formula; symmetry; case; functional; remark; highest phonon wavenumber at q = 0 (without LO–TO splitting) [cm⁻¹]
CGe7; Amm2, #38; -; HSE12; without LO-TO splitting; 568
I6K2LiY; R3, #146; -; r²SCAN; without LO-TO splitting; 179
LiBaAlBi2; I-4m2; -; PET-OMat-S (machine-learned potential); without LO-TO splitting; 295
MgZnK2F6; Fm-3m; -; PET-MAD-S 1.6 (machine-learned potential); without LO-TO splitting; 536
CrB-type strontium monosilicide; -; -; GGA-PBEsol; without LO-TO splitting; 353
Fe2LuSi2; I4/mmm, #139; -; GGA-PBEsol; without LO-TO splitting; 437
Ba2Br3H3O3Sr; R3, #146; +2% axial strain along [11-20] at fixed cross-section; GGA-PBEsol; without LO-TO splitting; 3587
Ga2La3Zn; P4/mmm, #123; -; PET-MAD-S 1.6 (machine-learned potential); without LO-TO splitting; 124
Au3In; Pmmn; at 3 GPa; PET-OMAD-S (machine-learned potential); without LO-TO splitting; 166
PZn2; Fm-3m, #225; -; HSE; without LO-TO splitting; 166
GeNiPtSi; Pmm2, #25; at a pressure of 5 GPa; SOGGA; without LO-TO splitting; 408
CrAs2; C2/m; -; PET-OMat-S (machine-learned potential); without LO-TO splitting; 332